Computed values

compound; space group; case; theory; result
trigonal PSeCl; P3m1, no. 156; fixed AsSeCl cell; HSE06+D3; calculated smallest direct gap 1.646 eV
CoSi; Immm; +3.38% shear strain between [010] and [001]; PBEsol+DMFT; "largest lasting moment of a d shell in the paramagnet 0.126 μB; largest instantaneous moment of a d shell 1.326 μB; mass enhancement of the quasiparticles 1.322"
tetragonal RbNaCaH4; I4mm, no. 107; -; DFT (PBEsol); volume 18.4 Å³/atom
cubic Fe2NiPb; F-43m, no. 216; -; r2SCAN meta-GGA; "density 10.96 g/cm³; mean distance to the nearest neighbour 2.648 Å; lattice constant a 6.116 Å; mean distance from the Pb site to its 8 nearest neighbours 2.648 Å"